DFT results

crystal & functional & γ_int [J/m^2] \\
\hline
ZrCu₅/O-terminated diamond(110) & DFT-r2SCAN & 0.03 \\
ZrRh₃/ZnO(0001) & DFT-r2SCAN & -0.81 \\
Gd/InAs(001) & DFT-r2SCAN & -3.59 \\
ZrGa/AlN(000-1) & DFT-r2SCAN & 1.94 \\
Cu on diamond(001) & DFT-r2SCAN & 4.01 \\
Ru/GaN(10-10) & DFT-r2SCAN & 2.95 \\
HfSn on Si(110) & DFT-r2SCAN & -0.13 \\
CoIn₂/InAs(001) & DFT-r2SCAN & 0.27 \\